First-principles data

With r2SCAN+rVV10, we obtain for tetragonal NbRbO3 (No. 127) an enthalpy of formation of -2.76 eV/atom. Calculations on tetragonal Ga5Os2Sc (No. 139) with r²SCAN yield an enthalpy of formation of -0.24 eV/atom. With r2SCAN+U, we obtain for rhombohedral MnCo2Ni3O8 (No. 166) an enthalpy of formation of -1.36 eV/atom. With PBE, we obtain for tetragonal AgTlF4 (No. 119) an enthalpy of formation of -1.50 eV/atom. With r²SCAN, we obtain for GdRu2CP (Cmcm) an enthalpy of formation of -0.75 eV/atom. With r²SCAN, we obtain for trigonal Al2V3TiC2 (No. 156) an enthalpy of formation of -0.64 eV/atom. With r2SCAN+U+rVV10, we obtain for monoclinic FeCl2·2H2O (No. 8) an enthalpy of formation of -1.11 eV/atom. In experiments on FeCl2(H2O)2 (C2/m), the formation enthalpy is -955 kJ/mol (298 K). Calculations on BaLaRh4P4 (P4/mmm) with r²SCAN yield an enthalpy of formation of -1.14 eV/atom.